First-principles data

Cd2SnO4 [Fd-3m], neutral Sn vacancy, 28-atom cell, from the pure elements | LAK (remark: doubtful: it includes the strain energy of another functional's geometry) | defect formation energy 10.8 eV
rhombohedral AlVC2(11-20) surface [R3m], 8.1 Å film | PBEsol | surface energy 2.2 J/m2
trigonal WMo3Se3Te5 [P3m1], neutral Mo antisite on the Se site (site 2 of 3), 36-atom cell, from the pure elements | rev-vdW-DF2 | defect formation energy 4.8 eV
trigonal Sn3Si8Ge [P31m], neutral Ge antisite on the Si site (next to 1 Ge, 2 Si and 1 Sn), 36-atom cell | PBEsol | calculated gap between filled and empty levels 0.000 eV